First-principles data

ordered Mg0.8Zn0.2O in I4/m
functional: QSGW with the vertex
quasiparticle band gap from QSGW including vertex corrections: 7.28 eV
minimum direct band gap from QSGW with vertex corrections: 7.89 eV

Al2GeTe in I-42d
functional: HSE06
magnetic moment per atom: 0.0 μB/atom

Cu2ZnSiSe4 in Pmn2_1
functional: DD-r2SCANH with spin-orbit coupling
calculated band gap: 1.7 eV
expt.: band gap 2.2 eV (wurtz-stannite, 300 K, indirect)

Ag3SbO4 in P-43n
functional: HSE06
calculated band gap: 0.5 eV

GaTe in R-3m
functional: r2SCAN+D4
formation enthalpy: -0.4 eV atom⁻¹
expt.: GaTe (C2/m): formation enthalpy -78 kJ/mol (298 K, calorimetry)

K5CuSb2 in R-3m
functional: r2SCAN+rVV10
density ρ: 2.99 g/cm3
energy above the lowest-energy combination of other phases: 4 meV/atom
E_coh: 2.27 eV atom⁻¹

ordered Ba3Sn0.875Si0.125O5 in I-4m2
functional: HSE06
formation enthalpy: -2.4 eV atom⁻¹

La3B6C2N in C2/m
functional: r2SCAN
shear modulus: 110 GPa
Young's modulus E: 265 GPa

CaAu6 in C2/c
functional: r2SCAN
magnetic moment per atom: 0.0 μB/atom

Bi3Ta12NbO36 in P1
functional: HSE06
calculated band gap: 2.0 eV

Ti2Ta3Mo4(219) surface in I4/mmm
functional: LDA
surface formation energy: 3.0 J m-2

Cs2In7Sb in P4mm, wavelength: 633, thickness: 10
functional: r2SCAN+rVV10, for the best-conducting or the mean polarisation
remark: above a zero of ε1 at 1.05 eV that is too damped to count
lowest plasmon energy (best-conducting or mean polarization): 9.42 eV